Calculations on LuScSi₂O₇ [C2/c] (C2 atomic arrangement with 33% mixed pairs) with WC (remark: doubtful: it includes the strain energy of another functional's geometry) yield a relative energy taking the C2 atomic ordering with 100% unlike-species pairs as zero of 10.01 meV per atom.
With DFT-PBEsol, we obtain for Cs₂BiSbO₄ [P1] a relative energy taking the C2 atomic ordering with 100% unlike-species pairs as zero of 1.171 meV per atom.
Calculations on YScSi₂O₇ [C2/c] (C2 atomic arrangement with 33% mixed pairs) with DFT-PBE (remark: doubtful: it includes the strain energy of another functional's geometry) yield a relative energy taking the C2 atomic ordering with 100% unlike-species pairs as zero of 17.95 meV per atom.
With MACE-MPA-0+D3(BJ) (machine-learned potential), we obtain for Na₂BiSbO₄ [C2] (C2 atomic arrangement with 67% mixed pairs) a relative energy taking the C2 atomic ordering with 100% unlike-species pairs as zero of 3.916 meV per atom.